revPBE+D3(BJ) gives a two-dimensional crystal of ordered BiSbSe0.5S2.5 (remark: doubtful) an ionisation energy of 6.0 eV.
PBE predicts that an O_N center (next to 3 Nb and 3 V) in TaNbVN3 (P3m1) (8.33% O doping) has a unit cell dimension a of 2.903 angstrom, a c-axis length of 8.444 angstrom, an average distance from the impurity site to the 6 nearest atoms of 2.196 angstrom and a volumetric strain based on volume per atom of 0.267 %.